Sr2PbSbO6 (space group P21/c, #14), start: r²SCAN by G0W0 from r2SCAN → G_0W_0(r²SCAN) QP spectral weight Z at the Fermi energy 0.58, quasiparticle band narrowing at the Fermi energy (G₀W₀ on top of r²SCAN) -11 %, occupied band width W_occ (G0W0 starting from r²SCAN) 1.16 eV
Ba2HfNbO6 (space group Fm-3m, #225), start: r²SCAN by G0W0 from r2SCAN → G_0W_0(r²SCAN) QP spectral weight Z at the Fermi energy 0.60, quasiparticle band narrowing at the Fermi energy (G₀W₀ on top of r²SCAN) 12 %, occupied band width W_occ (G0W0 starting from r²SCAN) 0.55 eV